Calculated properties

Calculations on the C interstitial near the Al2O3/4H-SiC(0001) interface (1.0 Å into the amorphous Al2O3 from interface 1, the Si face, (0001), of 4H-SiC against Al2O3, bonded to 1 O + 1 Si at charge +2, bonded to 1 Al + 1 H + 1 O + 1 Si at charge -2) with HSE06 (remark: one site in one model; includes a wider rearrangement of the stack; this method missed its lab check; includes rebonding) yield a vertical transition level for charge +1 to 0 above the VBM of 4H-SiC of 3.04 eV, a relaxation energy after the vertical transition from charge +1 to 0 of 1.46 eV, a vertical transition level for charge 0 to +1 above the VBM of 4H-SiC of -0.19 eV, a relaxation energy after the vertical transition from charge 0 to +1 of 1.77 eV and a total mass-weighted displacement, +1/0 of 7.4 amu^½ Å. With HSE06, we obtain for C_i near SiO2/4H-SiC on the polar (0001) and (0001̄) faces (model 3) (4.8 Å into the amorphous SiO2 from interface 1, the Si face, (0001), of 4H-SiC against SiO2, bonded to 1 O + 1 Si at charge +2, bonded to 1 O + 2 Si at charge -2) (remark: one site in one model; one charge is only metastable; includes a wider rearrangement of the stack; the defect moves or rebonds away from this site; its depth differs with its charge; this method missed its lab check; includes rebonding) a vertical transition level for charge +1 to 0 above the VBM of 4H-SiC of 1.41 eV, a relaxation energy after the vertical transition from charge +1 to 0 of 1.50 eV and a total mass-weighted displacement, +1/0 of 15.4 amu^½ Å.